r²SCAN+rVV10//rev-vdW-DF2 gives the moly disilicide(101) surface (space group No. 139) (outer planes as cut: Mo/Si/Si/Mo at depths of 0.0/1.0/2.0/3.0 Å, axes: 3.2 × 3.2 × 7.9 Å) (remark: not checked against measurements) a surface energy (at mid-range chemical potentials) of 4.1 J/m².